First-principles data

Calculations on splitting of chemisorbed SiBr2I2 into adsorbed SiBrI2 and a bromine adatom on Si-terminated Mo5Si3(110) with rev-vdW-DF2 (remark: this method missed its lab check; a much lower path may exist; DFT didn't follow the whole path) yield an E_a from the adsorbed reactant of 1.70 eV and an apparent activation energy relative to the gas-phase reactant of -0.78 eV.
Calculations on the reaction Rh(MeCp)(chd)* → Rh(chd)* + (MeCp)* on Rh(211) precovered with 1.7 (MeCp) per nm² (1.78 nm² cell, chd: 1,3-cyclohexadiene) with r2SCAN+rVV10//rev-vdW-DF2 (remark: the same calculation in rev-vdW-DF2 missed its lab check on clean surfaces' barriers; an adsorbed state may be short-lived; the layer has a lower arrangement that the search missed; the barrier may be far too high, as the top wasn't joined to the reactant; no saddle, as the path falls straight to the products; the slab's lower magnetic state isn't used) yield an E_max(proposed path) − E(adsorbed reactant) of 0.28 eV.
With r2SCAN molecular dynamics, we obtain for the recoil ejection of HfS4 from the surface of (001) face of monoclinic HfO2, reconstructed while bare and then modified by O-to-S exchange at 8.5 per nm² (single trajectory, E_recoil = 17.59 eV, HfS4 with its bridging ligands kicked collectively along the outward normal, 2 Hf–O + 7 S–Hf bonds to the surface, Hf depth 1.38 Å below the top atom, cell area 1.06 nm², 0 K, leaving fragment = kicked atoms + ligands still attached − any lost) a peak retarding force on the leaving fragment of 9.62 eV/Å and a height gained by the departing fragment at the maximum pull-back force of 0.68 Å.
With r2SCAN+rVV10, we obtain for a surface F atom (bonded to Si of the adsorbate; level with the adsorbate-free surface's top heavy atom) beside reacted SiH3(NiPr2) (split into C6H16FNSi (with F from the slab, with no bond to the surface) and H (on Si)) on F–Si(100)(2×1) with one Si–F bond per dimer atom (adsorbed at a surface density of 0.85 × 10¹⁴ per cm²) (remark: other products may be lower) a surface–adsorbate F–Si bond length of 1.63 Å.
Calculations on the ligand transfer F* + SOCl2 → Cl* + SOFCl, which hands Cl to the added Zr atom (originally bonded to 6 F) on β-ZrF4(100) with one added ZrF4 unit (surface unit cell of 1.54 nm²) with r2SCAN+rVV10 yield a new Cl–Zr bond length in the product of 2.33 Å.
With ωB97X-D3(BJ), we obtain for the transition state of the gas-phase ligand exchange Cu(P(CH3)3)(acac) + Al(CH3)3 → Cu(P(CH3)3)(CH3) + Al(acac)(CH3)2 (singlet path; acac: acetylacetonate) a modulus of the imaginary frequency ω‡ of 73 cm-1 and a Hirshfeld partial charge summed over the first reactant's atoms of 0.25 e.
With LAK on r2SCAN geometries, we obtain for an O atom (bonded to 1 In and 3 Ga at 1.82 to 2.34 Å) in amorphous InGaZnO_x (In/Ga/Zn molar ratio 1/4/1) (non-defective cell, melt-quench realization 3) (remark: such values missed their lab check; a learned potential made the glass) a ¹⁷O C_Q of -3.50 MHz.
Calculations on a Ga atom (bonded to 4 O; 3.95 Å from the defect) at interstitial H (charge -1; as H on metal; nearest metals Zn at 1.7 Å, Zn at 1.7 Å, Ga at 2.6 Å, Ga at 3.0 Å and Zn at 3.4 Å) in amorphous Ga-Zn oxide (Ga:Zn = 1:1) with LAK on r2SCAN geometries (remark: such values missed their lab check; a learned potential made the glass; the structure isn't a minimum in HSE06; usually not the lowest form at this charge) yield a ⁷¹Ga quadrupole coupling constant (C_Q) of 16.3 MHz.
Calculations on Zn on Ga's site next to a vacancy of Ga in InGaZnO4 [P2/m] (with its cations ordered, net spin 1 μB at charge -1 and 0 μB at charge -2) with HISS + one-dimensional multiphonon theory with HSE06 coupling (remark: one charge is never the lowest (negative U); the spin is unsure; the pair isn't bound at some charges; such values missed their lab check badly, and real capture can be far faster) yield an electron capture cross-section σ_n at 300 K via direct multiphonon emission, defect charge q = -1 before capture of 5.7e-18 cm².
Calculations on a Mg-vacancy complex in diamond (C) (charge -3, spin 1/2, about Ci symmetry, nucleus: C with 4 C at 1.53 to 1.55 Å, 3.86 Å from the atom with the most spin, mean of 2 alike) with r2SCAN on HSE06 geometries (remark: in a test radical the isotropic part was over 25% off the all-electron value) yield a ¹³C isotropic hyperfine parameter a_iso of 7.86 MHz and an anisotropic ¹³C HFC A_aniso (A∥ = A_iso + 2A_aniso) of 1.54 MHz.
With ωB97X-D3(BJ), we obtain for the gas-phase protolysis TiF2I2 + HF → TiF3I + HI a reacting Ti-I bond length in reactant 1 of 2.51 Å, a Mayer bond order (MBO) of the reactive Ti–I bond in the first reactant of 1.25, a net charge on the Ti atom in reactant 1 by Hirshfeld partitioning of 0.49 e, a reacting H-F bond distance in reactant 2 of 0.93 Å and a Mayer bond order of the reacting H-F bond in the second reactant of 0.97.
With DFT-r2SCAN, we obtain for an added Ge atom in N1 Nb2 [P-31m, No. 162] (occupying a N site after displacing its N atom) a Bader charge on Ge of -1.21 e, a Ge magnetic moment of 0 Bohr magnetons, an Ω_rel of 19.1 Å3, a shortest germanium-niobium distance of 2.38 Å and a shortest germanium-nitrogen distance of 2.76 Å.
Calculations on interstitial O (O_i) diffusion in Al1 N1 Ti2 [P6_3/mmc, No. 194] (at the highest saddle for 3D diffusion, O coordinated by 6 Ti, host N displaced off lattice sites) with DFT-r2SCAN (remark: rough, from a coarse k-mesh) yield an Ω_rel of 7.6 Å3.
Calculations on an Al atom (bonded to 3 N at 1.87 to 1.89 Å and 1 S at 2.24 Å; bonded to the added S; 1.7 Å into the Al0.25Ga0.75N from the interface at the N face (000-1) of Al0.25Ga0.75N) at an N dangling bond (backed by two Ga and one Al) with S in place of the N (charge 0; 0.6 Å into the Al0.25Ga0.75N from the interface at the N face (000-1) of Al0.25Ga0.75N) in a stack of Al0.25Ga0.75N(0001)–Al2O3 interface structure with r2SCAN ΔSCF on HSE06 geometries (remark: atoms' shifts narrowly missed their lab check; one small model of the interface; the glass has partly ordered; the frozen core made Al's shifts 12% off in test molecules) yield an Al 2p XPS peak shift towards higher binding energy from the mean peak position inside defect-free Al0.25Ga0.75N of 0.19 eV.
With optB86b-vdW on r2SCAN geometries, we obtain for Hf diffusing by the vacancy mechanism in Mo3 Si1 [Pm-3n, No. 223] (occupying the Mo lattice site, associated with a missing Mo atom) (remark: not checked against measurements) a binding energy of the solute–vacancy pair (positive values mean binding) of 0.50 eV.
Calculations on MoO2(acetylacetonate)2 adsorbed on Mo(110) with an O precoverage of 9.1 nm⁻² (1.75 nm² cell, acac: acetylacetonate) with rev-vdW-DF2 yield a minimum Mo(ads)-Mo(surf) bond distance of 2.58 Å, a nearest surface Mo distance from adsorbate C of 2.28 Å, a nearest surface Mo distance from adsorbate O of 2.03 Å, a longest intra-adsorbate C-C bond length of 1.52 Å, a length of the longest Mo-O bond within the adsorbed species of 2.12 Å and a length of the longest C-O bond within the adsorbed species of 1.42 Å.
With DFT-r2SCAN, we obtain for a Ga atom (with a share of the trapped electrons; neighbours O at 1.89, 1.93 and 1.98 Å; nearest metal In at 2.60 Å; 2.78 Å from the defect) at interstitial H (charge -1; as a hydroxyl; nearest metals Zn at 2.3 Å, Zn at 2.4 Å, Zn at 2.6 Å, Ga at 2.8 Å and Ga at 3.5 Å) in amorphous InGaZnO_x (In/Ga/Zn molar ratio 1/2/1) (remark: such values missed their lab check; a learned potential made the glass; metals trap two of the electrons, and in HSE06 such forms are almost never as stable as charge +1; includes a lasting rearrangement of the glass) a ⁷¹Ga quadrupole coupling constant (C_Q) of 21.4 MHz and a quadrupolar asymmetry parameter η_Q of 0.68.
With DFT-HSE06, we obtain for an Ag interstitial in 4H-SiC (4H polytype, charge 0, spin 1/2, about Cs symmetry, nucleus: Si with 3 C at 1.79 to 1.96 Å, 1 Ag at 2.15 Å and 3 Si at 2.44 to 2.55 Å, with the most spin) (remark: this charge is never the stable one; the isotropic part lacks core polarization) a ²⁹Si a_iso of -397 MHz and a b(²⁹Si) (A∥ = a + 2b) of -45.9 MHz.
With HSE06-D3(BJ)//r2SCAN+rVV10, we obtain for the reaction Mg* + 2 Cl* + 2 CH3SH(g) → Mg vacancy + Mg(SCH3)2(g) + 2 HCl(g) at a top Mg atom (originally bonded to 5 Cl) on MgCl2(10-14) (surface unit cell of 1.56 nm²) (remark: r2SCAN+rVV10 missed its lab check on which materials etch) an overall energy of reaction per atom etched of 5.21 eV.
With HSE06 on r2SCAN+rVV10 geometries, we obtain for monoclinic (P21/c) HfO2 with Ca on 6.25% of the cation sites and compensating vacancies on 3.12% of the O sites (clamped to the polar phase's (111) plane at +2% biaxial strain, in its own lowest orientation, one quasi-random Hf30Ca2O62 cell) (remark: not checked against measurements) a relative energy with respect to the ferroelectric Pca2_1 film of 10.9 meV per formula unit.
Calculations on the exchange reaction NbH2Cl3(g) + AlH3(g) → NbH3Cl2(g) + AlH2Cl(g) with ωB97X-D3(BJ) yield a distance between the newly bonded Nb and H atoms in the first product of 1.70 Å, a Mayer bond order (MBO) of the newly formed Nb–H bond in the first product of 0.94, a first product's Hirshfeld charge on niobium of 0.62 e, a r_Al–Cl (new bond in product 2) of 2.10 Å, a Mayer's bond order for the new aluminum-chlorine bond in the second-listed product of 1.18 and a charge on the aluminum centre in the second product by Hirshfeld partitioning of 0.52 e.
Calculations on a pair made of a substitutional N impurity at the O site and a substitutional C impurity at the O site in baddeleyite (ZrO2) (charge 0, spin 1/2, on the O site with 4 Zr at a mean 2.21 Å and the O site with 3 Zr at a mean 2.09 Å, about C1 symmetry, nucleus: N with 1 C at 1.41 Å and 3 Zr at 2.11 to 2.56 Å, part of the defect and with the most spin) with DFT-HSE06 (remark: this charge is never the stable one) yield a ¹⁴N Fermi contact hyperfine constant of 14.9 MHz, an axial part b of the ¹⁴N hyperfine interaction (A∥ = a_iso + 2b) of 18.0 MHz, an e²Qq/h (¹⁴N) of -2.61 MHz, an electric field gradient asymmetry parameter of 0.35, a site spin magnetisation (Voronoi-cell integration) of 0.361 electrons and a site-projected net spin of s character (PAW sphere) of 0.009 electrons.
With r2SCAN+rVV10, we obtain for a shorted capacitor of polar (Pca21) Hf0.5Zr0.5O2 (001) between O-ended IrO2(100) electrodes (8 cation planes thick, ordered alloy, rutile IrO2 strained to fit the film, abrupt single-domain model, polarization counted from cubic fluorite, with 1/2 O removed and 1/2 F added for each outermost cation at its top interface, polarized toward the top interface, planes counted from the interface that the polarization points away from) (remark: not checked against measurements; an electrode reconstructed; the film became distorted at an interface) a local cation–anion polar displacement normal to the interface at cation plane 2 of 0.11 Å, a local cation–anion polar displacement normal to the interface at cation plane 3 of 0.19 Å, a local cation–anion polar displacement normal to the interface at cation plane 4 of 0.19 Å, a local cation–anion polar displacement normal to the interface at cation plane 5 of 0.20 Å, a local cation–anion polar displacement normal to the interface at cation plane 6 of 0.20 Å and a local cation–anion polar displacement normal to the interface at cation plane 7 of 0.20 Å.
Calculations on a substitutional Mg impurity at the Ge site in alpha-quartz GeO2 (overall spin moment 0 μB when the defect charge is 0, 1 μB when it is -1, metastable arrangement when it is 0) with DD-r2SCAN (remark: it has rearranged away from the named sites; a lower electronic state was found; one vibration describes it poorly; from an extrapolated curve; such values missed their lab check) yield a mean number of phonons emitted (Huang–Rhys factor) on relaxing in charge state -1 from the charge 0 geometry of 290.